DFT results

formula  functional  remark  result
lanthanum monotelluride (100) on top of lanthanum bismuthide (100)  r2SCAN+rVV10  -  interfacial work of separation 1.34 J/m^2; shortest film–substrate distance 3.25 Å; ΔΦ (film relative to the substrate) -1.08 eV
SiGe (Ge fraction 0.40625)/SiGe (Ge fraction 0.5625) heterostructure, pseudomorphic on Si0.5Ge0.5(001)  HSE06+SOC  -  conduction band offset of the second layer with respect to the first layer 0.164 eV; valence band offset of the first layer with respect to the second layer -0.122 eV; calculated band gap Eg of the first layer 0.924 eV; calculated band gap Eg of the second layer 0.966 eV
indium monoselenide (0001) (P-6m2) on top of c-BN(110)  r2SCAN+rVV10  -  interfacial work of separation 0.340 J/m^2; shortest film–substrate distance 3.17 Å; potential step due to the interface dipole -0.154 eV
calcium telluride (100)/hexagonal cadmium selenide (10-10) interface  r2SCAN+rVV10 with HSE06 band edges  -  valence band offset of the film with respect to the substrate 0.423 eV; conduction band offset of the film with respect to the substrate 0.990 eV
Fm-3m Xe(110) on I-42d CuInS2(110)  r2SCAN+rVV10  -  interfacial work of separation 0.139 J/m^2; shortest film–substrate distance 3.37 Å; potential step due to the interface dipole -0.503 eV
amorphous InPO4 on GaN  r2SCAN with hybrid band edges  a learned potential made the glass  valence-edge offset (barrier for holes from the semiconductor into the insulator) 1.97 eV
P-43m Cu3VS4(110) on Pnma MoO3(100), fit 2  r2SCAN+rVV10  -  interfacial work of separation 0.559 J/m^2; shortest film–substrate distance 1.83 Å; potential step due to the interface dipole -1.79 eV
hafnium disulfide (0001) on top of cubic cadmium selenide (110)  r2SCAN+rVV10  -  interfacial work of separation 0.221 J/m^2; shortest film–substrate distance 3.32 Å; potential step due to the interface dipole -0.00720 eV
Ba2HfS4(110)/titanium dioxide (110) (P42/mnm) interface  r2SCAN+rVV10 with HSE06 band edges  -  valence band offset of the film with respect to the substrate 1.98 eV; conduction band offset of the film with respect to the substrate 0.232 eV
SiGe(110) covered by magnesium  DFT (r2SCAN)  -  energy per unit interface area 0.504 J/m^2
P4/mmm FeNi(101) on Fm-3m LaS(100)  r2SCAN+rVV10  -  interfacial work of separation 2.18 J/m^2; shortest film–substrate distance 2.49 Å; ΔΦ (film relative to the substrate) 2.94 eV
2D heterostructure carbon monofluoride/MoSi2N4  r2SCAN+rVV10 with HSE06 band edges  this method failed a lab check: barrier for holes  valence band offset of the bottom layer with respect to the top layer 3.12 eV
2D heterostructure tungsten ditelluride/Mo0.5W0.5S2  r2SCAN+rVV10 with HSE06 band edges  -  conduction band offset of the top layer with respect to the bottom layer 0.367 eV
Zr3GeO8(101)/Ga2AsP(100) [zincblende (110)] interface  r2SCAN+rVV10 with HSE06 band edges  -  valence band offset of the film with respect to the substrate -3.59 eV; conduction band offset of the film with respect to the substrate 0.363 eV
AlGaN (Al fraction 0.375)/AlGaN (Al fraction 0.625) heterostructure, pseudomorphic on AlN(10−10)  HSE06+SOC  this method failed a lab check: barrier for holes  valence band offset of the first layer with respect to the second layer 0.220 eV
magnesium phosphide (100)/copper cadmium germanium selenide (001) interface  r2SCAN+rVV10 with HSE06 band edges  -  valence band offset of the film with respect to the substrate -1.45 eV; conduction band offset of the film with respect to the substrate -0.0432 eV